DFT results

BaAgVTe3 (P21/m) by HSE (remark: doubtful: it includes the strain energy of another functional's geometry) => formation energy -1.0 eV per atom
Al4BInP6 (Cm) by HSE => formation energy -0.4 eV per atom
Ca4GeSnTe6 (C2/m) by vdW-DF2 => formation energy -1.2 eV per atom
CdPd6Pt2Zn3 (I4mm) by r2SCAN+SOC => formation energy -0.4 eV per atom
La7O12Y (Pm) by r²SCAN => formation energy -3.7 eV per atom
Ru2Si4Zr3 (C2/m) by GGA-PBEsol => formation energy -0.9 eV per atom
Ge2Si (Cmc2_1) by r²SCAN => formation energy 0.0 eV per atom
Au3Sn4 (C2/m) by r²SCAN => formation energy -0.1 eV per atom
Zr4Au4AlGa3 (P-43m) by GGA-PBEsol => formation energy -0.6 eV per atom
Pd8Ti3V (C2/m) by optPBE-vdW (remark: doubtful: it includes the strain energy of another functional's geometry) => formation energy -0.5 eV per atom
Rb2SnI6 (P21/c) by rSCAN (remark: doubtful: it includes the strain energy of another functional's geometry) => formation energy -1.2 eV per atom
CoFe4Ni2Pd (I4mm) by PET-OMat-S (machine-learned potential) => formation energy 0.0 eV per atom
MgPd4ScSn2 (R-3m) by GGA-PBEsol => formation energy -0.8 eV per atom
CsCl-type AlY by r2SCAN+rVV10 => formation energy -0.5 eV per atom
Fe7Ga3 (C2/m) by PET-OMat-S (machine-learned potential) => formation energy -0.1 eV per atom
Sr2LaF8 (Immm) by vdW-DF3-opt2 (remark: doubtful: it includes the strain energy of another functional's geometry) => formation energy -3.8 eV per atom